Calculated properties

## trigonal AuPt2Te3 [P-3m1], (0001) facet, film thickness 15.3 Å
HSE06 results
density of states within about 0.2 eV of the Fermi level: 0.192 states/eV per atom

## tetragonal PdTa8 [I4/mmm], (100) facet, film thickness 9.6 Å
HISS results
density of states within about 0.2 eV of the Fermi level: 0.620 states/eV per atom

## rhombohedral AgPd2Y4 [R-3m], (10-11) facet, film thickness 12.6 Å
HISS results
density of states within about 0.2 eV of the Fermi level: 0.594 states/eV per atom

## rhombohedral GaHf2N [R3m]
PBEsol results
density of states within about 0.2 eV of the Fermi level: 0.350 states/eV per atom
mean Fermi velocity: 5.098 10⁵ m/s
shear modulus (Hill average): 110.0 GPa
Young's modulus (Hill average): 270.9 GPa
elastic constant C11: 316.6 GPa
elastic constant C12: 83.20 GPa

## Co3Fe2, (0001) slab, thickness ≈ 8 Å, indexed as {111} in the underlying cubic cell
PBEsol+SOC results
density of states within about 0.2 eV of the Fermi level: 0.909 states/eV per atom
largest spin moment on one atom: 2.645 μB
largest orbital moment on one atom, in size: 0.078 μB

## trigonal Ni2LaMgP2 [P-3m1], (11-20) facet, film thickness 7.9 Å
N12 results
density of states within about 0.2 eV of the Fermi level: 0.630 states/eV per atom

## HfPd2In, (110) film, about 10 Å thick, with Mg for the outermost In
HSE06 results
density of states within about 0.2 eV of the Fermi level: 0.446 states/eV per atom

## orthorhombic AlPt2Sc3 [Immm], (100) facet, film thickness 7.1 Å
vdW-DF3-opt1 results
density of states within about 0.2 eV of the Fermi level: 0.730 states/eV per atom

## FeRhSe2 [P-4m2], sheet, 1 layer
rev-vdW-DF2 results
density of states within about 0.2 eV of the Fermi level: 0.436 states/eV per atom

## rhombohedral In2Li3 [R-3m]
r2SCAN results
density of states within about 0.2 eV of the Fermi level: 0.197 states/eV per atom

## tetragonal AuIrHf4 [P4/mmm], (110) facet, film thickness 4.6 Å
MS1 results
density of states within about 0.2 eV of the Fermi level: 1.017 states/eV per atom

## AuZn5 [P21/m], (010) surface, 16.0 Å film
r2SCAN+D3(BJ) results
density of states within about 0.2 eV of the Fermi level: 0.271 states/eV per atom

## tetragonal CuZr8 [I4/mmm], (001) facet, film thickness 4.2 Å
r2SCAN+D3(BJ) results
density of states within about 0.2 eV of the Fermi level: 0.984 states/eV per atom

## tetragonal NiPd5 [P4/mmm]
HISS results
density of states within about 0.2 eV of the Fermi level: 0.393 states/eV per atom
spin polarisation near the Fermi level: -58.87 %
largest spin moment on one atom: 1.468 μB

## hexagonal Al2Sc [P6_3/mmc], (10-10) facet, film thickness 4.6 Å
optB88-vdW results
density of states within about 0.2 eV of the Fermi level: 0.590 states/eV per atom

## Sc3AsTe [P21/m], (100) surface, 19.2 Å film
OFR2 results
density of states within about 0.2 eV of the Fermi level: 0.961 states/eV per atom

## monoclinic CuPt5 [C2/m]
MS1 results
density of states within about 0.2 eV of the Fermi level: 1.125 states/eV per atom

## TiMo2Al2 [P4/mbm], (100) surface, 6.7 Å film
rev-vdW-DF2 results
density of states within about 0.2 eV of the Fermi level: 0.894 states/eV per atom

## tetragonal RuCeSi3 [I4mm], (100) facet, film thickness 8.3 Å
r2SCAN results
density of states within about 0.2 eV of the Fermi level: 1.026 states/eV per atom

## Mn2Ga2Se5 [P-3m1]
rVV10 results
remark: not the ground state
density of states within about 0.2 eV of the Fermi level: 0.283 states/eV per atom
shear modulus (Hill average): 18.59 GPa
Young's modulus (Hill average): 47.60 GPa
elastic constant C11: 71.56 GPa
elastic constant C12: 25.07 GPa
elastic constant C13: 17.56 GPa

## tetragonal InPd2Y2 [P4/mbm], (100) facet, film thickness 11.5 Å
HISS results
remark: doubtful
density of states within about 0.2 eV of the Fermi level: 0.439 states/eV per atom

## tetragonal AgPd2V [P4/mmm]
r2SCAN results
density of states within about 0.2 eV of the Fermi level: 0.904 states/eV per atom
mean Fermi velocity: 3.417 10⁵ m/s

## NbVC [C2/m], (010) surface, 9.0 Å film
HISS results
density of states within about 0.2 eV of the Fermi level: 0.410 states/eV per atom

## tetragonal CrW [P4/nmm], (001) facet, film thickness 12.0 Å
BLYP results
density of states within about 0.2 eV of the Fermi level: 1.020 states/eV per atom